{"formula": "IrCuAl2", "sg": "Cmme", "case": "-2.4% uniaxial strain along [010]", "xc": "HSE06", "density of states within about 0.2 eV of the Fermi level [states/eV per atom]": 0.056, "energy relative to the unstrained cell [meV/atom]": 7.807, "uniaxial stress, positive in tension [GPa]": -7.830}
{"formula": "Y6C2N", "sg": "C2/m", "case": "+3% biaxial strain in the (010) plane", "xc": "N12", "density of states within about 0.2 eV of the Fermi level [states/eV per atom]": 0.871}